Cr2TiB4 (#71) by r²SCAN -> size of the Cr NMR quadrupolar coupling C_Q 8.20 MHz, highest nuclear quadrupole resonance frequency of chromium 4.24 MHz
strontium monoaluminate (#5) by r²SCAN -> band gap pressure coefficient 74.2 meV/GPa, calculated volume deformation potential of the band gap a_V -6.23 eV, calculated derivative of the smallest direct gap with respect to ln V -6.13 eV, bulk modulus under hydrostatic loading 84.0 GPa
C2H12F6N2Si (C2/c) by HSE -> calculated energy band gap 9.14 eV
AlK3Cs6Sb4 (#194) by r²SCAN+rVV10 -> main component V_zz of the EFG tensor at Cs 6.68 ×10²¹ V/m², Cs quadrupolar asymmetry parameter η_Q 0.11, size of the Cs NMR quadrupolar coupling C_Q 0.554 MHz, highest nuclear quadrupole resonance frequency of cesium 0.119 MHz, main component V_zz of the EFG tensor at K -1.89 ×10²¹ V/m², K quadrupolar asymmetry parameter η_Q 0.25
HfCoBr6 (#163) by r²SCAN+U+rVV10 shifted to the HSE06 gap -> ordinary-ray index of refraction at a wavelength of 589 nm 2.14, index of refraction for c-polarized light (589 nm) 2.08
AlAg4Mg (#38) by r²SCAN -> C44 53.3 GPa, C55 42.1 GPa, C66 58.5 GPa
InAu2Sr (#166) by r²SCAN -> 4d-projected local density of states at the Fermi level per eV per strontium atom 0.34, 5d-projected local density of states at the Fermi level per eV per gold atom 0.073, 5s-projected local density of states at the Fermi level per eV per indium atom 0.068, 5p-projected local density of states at the Fermi level per eV per indium atom 0.78
C12H10Br2O6 (P21/c) by r²SCAN+rVV10 -> hole effective mass along c 2.1 m0, m*_h,b 13 m0, hole effective mass perpendicular to the bc plane 43 m0
PaAuI6 (#2) by r²SCAN+rVV10 -> energy above the convex hull 12 meV/atom, cohesive energy 3.19 eV per atom, theoretical density 6.04 g/cm3, energy of formation including the spin-orbit interaction -0.767 eV per atom
In3Rh4Y (#166) by r²SCAN -> mean Bader basin volume V_Bader of Y 13.2 Å3, mean Bader basin volume V_Bader of Rh 19.2 Å3, mean Bader basin volume V_Bader of In 15.9 Å3
Ba3Ag4In4 (C2/m) by r²SCAN -> nearest-neighbour bond length d(Ag–In) 2.79 Å, nearest-neighbour bond length d(Ba–Ag) 3.39 Å
CaLaNi (Cmcm) by r²SCAN -> C44 20.8 GPa, C55 8.7 GPa, C66 12.0 GPa